At the PBE level, rutile NbO2 (space group P42/mnm) (at 8 GPa) shows a density of states within about 0.2 eV of the Fermi level of 0.510 states/eV per atom.